r2SCAN+rVV10 run on cubic ZnHf4S8 (F-43m, #216) finished: shear modulus G = 32 GPa, Young's modulus E = 83 GPa
r2SCAN run on MgP2N4 (R-3) finished: density = 3.14 g/cm³, decomposition energy (negative if stable) = 19 meV/atom, E_coh = 4.78 eV/atom